{"compound": "SnV2(P2O7)2", "space_group": "P1, no. 1", "method": "r2SCAN+U", "electron density of states mass [m_e]": 12, "effective density of conduction states at 300 K [per cm³]": 1.1e+21, "distance to the next conduction band of its spin [eV]": 0.02, "distance to the conduction bottom of the other spin [eV]": 0.96, "hole mass [m_e]": 7.7, "hole density of states mass [m_e]": 4.2}
{"compound": "RbSr2IrO5", "space_group": "Immm, no. 71", "method": "r2SCAN", "electron density of states mass [m_e]": 18, "effective density of conduction states at 300 K [per cm³]": 2e+21, "distance to the next conduction band of its spin [eV]": 0.03, "hole mass [m_e]": 3.0, "hole density of states mass [m_e]": 9.7, "effective density of valence states at 300 K [per cm³]": 7.5e+20}
{"compound": "CsTlMoBr6", "space_group": "P-31c, no. 163", "method": "r2SCAN+U+rVV10", "electron density of states mass [m_e]": 2.9, "effective density of conduction states at 300 K [per cm³]": 1.2e+20, "distance to the next conduction band of its spin [eV]": 0.00, "distance to the conduction bottom of the other spin [eV]": 2.74, "hole mass [m_e]": 12, "hole density of states mass [m_e]": 11}
{"compound": "Ba4AsTe2Cl", "space_group": "P2/m, no. 10", "method": "r2SCAN+rVV10", "electron density of states mass [m_e]": 0.53, "effective density of conduction states at 300 K [per cm³]": 9.7e+18, "distance to the next conduction band [eV]": 0.00, "hole mass [m_e]": 0.67, "hole density of states mass [m_e]": 0.89, "effective density of valence states at 300 K [per cm³]": 2.1e+19}
{"compound": "CeAc2N3", "space_group": "Cmc21, no. 36", "method": "r2SCAN", "electron density of states mass [m_e]": 1.4, "effective density of conduction states at 300 K [per cm³]": 4.3e+19, "distance to the next conduction band of its spin [eV]": 0.13, "hole mass [m_e]": 6.6, "hole density of states mass [m_e]": 8.7, "effective density of valence states at 300 K [per cm³]": 6.4e+20}
{"compound": "AgGaSiO4", "space_group": "I-4, no. 82", "method": "r2SCAN", "electron density of states mass [m_e]": 0.40, "effective density of conduction states at 300 K [per cm³]": 6.4e+18, "distance to the next conduction band [eV]": 4.96, "hole mass [m_e]": 5.1, "hole density of states mass [m_e]": 15, "effective density of valence states at 300 K [per cm³]": 1.4e+21}
{"compound": "RbLi(BH4)2", "space_group": "Cmc21, no. 36", "method": "r2SCAN", "electron density of states mass [m_e]": 0.68, "effective density of conduction states at 300 K [per cm³]": 1.4e+19, "distance to the next conduction band [eV]": 0.97, "hole mass [m_e]": 8.9, "hole density of states mass [m_e]": 15, "effective density of valence states at 300 K [per cm³]": 1.4e+21}
{"compound": "Cs2BeBr4", "space_group": "Pnma, no. 62", "method": "r2SCAN+rVV10", "electron density of states mass [m_e]": 0.35, "effective density of conduction states at 300 K [per cm³]": 5.2e+18, "distance to the next conduction band [eV]": 0.70, "hole mass [m_e]": 3.8, "hole density of states mass [m_e]": 8.1, "effective density of valence states at 300 K [per cm³]": 5.7e+20}